a-Si₃N₄ with 4.3 NH₂/nm² and 4.3 NH/nm², Mo(CO)6 adsorbed on a full inhibitor layer of methanesulfonic acid (bound by MeSO3H + NH2* → CH3SO3* + NH3; 3.4 per nm²), less one molecule per cell,, 1.16 nm² supercell | r2SCAN+rVV10 (remark: one patch of a glass that a learned potential made; the slab has a lower form) | shortest O–H distance between the molecule and the surface (O in the molecule, H in the surface): 2.28 Å | vertical position of the precursor's Mo atom relative to the topmost non-hydrogen atom of the unperturbed layer, positive above: 1.4 Å | Bader net charge of the adsorbate: -0.02 e